Calculations on amorphous As–S (40 at.% As and 60 at.% S) with r²SCAN with HSE06's shift (remark: a learned potential made the glass) yield a RI at 1550 nm of 2.480.